{"formula": "A15 IrTi3", "case": "Cd_Ir, Cd doping level: 12.5%", "xc": "DFT-PBE", "electronic density of states near the Fermi level (within about 0.4 eV) [states/eV per atom]": 1.301}
{"formula": "boron phosphide (BP)", "sg": "R-3m, no. 166", "case": "Ge_P, Ge doping level: 3.12%", "xc": "PW91", "computed width of the largest electronic gap close to EF [eV]": 0.726, "computed highest occupied to lowest unoccupied eigenvalue gap [eV]": 0.000, "lab value": "undoped BP (F-43m): band gap = 2.0 eV (298 K)"}
{"formula": "hcp nickel", "case": "(0001) surface, 16.1 Å thick layer", "xc": "DFT-PBEsol", "computed band gap [eV]": 0.00, "lab value": "bulk Ni (Fm-3m): band gap = 0 eV (a metal, no gap)"}
{"formula": "CdLi3Na3Br8", "sg": "C2/m, no. 12", "case": "neutral Cd_Na (site 1 of 2), 30-atom cell, μi = μi(pure element)", "xc": "MACE-MPA-0 (machine-learned potential)", "defect formation energy [eV]": 2.30}
{"formula": "ZrTiN2", "sg": "P4/mmm, no. 123", "case": "(110) surface, 11.0 Å thick layer", "xc": "PET-OMAD-S (machine-learned potential)", "surface energy [J m-2]": 1.30}
{"formula": "ZnCdBr4", "sg": "C2/m, no. 12", "xc": "PBE+D3(BJ)", "CBM effective mass [m_e]": 0.26}
{"formula": "monoclinic lanthanum tantalate", "case": "(001) surface, 7.6 Å thick layer", "xc": "DFT-PBEsol", "remark": "doubtful: it includes the strain energy of another functional's geometry", "surface energy [J m-2]": 0.99}
{"formula": "MnK6O4", "sg": "P6_3mc, no. 186", "xc": "RPBE", "largest local spin magnetic moment μ_spin [Bohr magnetons]": 4.132}